Computed values

## Pt2AuCu (space group R-3m)
GGA-PBEsol results
bulk modulus B: 228 GPa

## tetragonal NbNi(110) slab (space group P4/mmm), 3.8 Å thin film
HISS+SOC results
calculated E_gap: 0.00 eV